r2SCAN meta-GGA predicts that Y5TiAs6 (space group C2/m) has a CIELAB lightness L* of 69, a colour parameter a* of 1, a CIE 1976 b* coordinate of -1 and a colour coordinate C* (CIELAB) of 1.